Cd3BeS4 [I-42m], lithium-for-beryllium substitution, at the chemical potential limit most favorable to the defect | r²SCAN with HSE06 band edges | formation energy for EF in the middle of the band gap 0.32 eV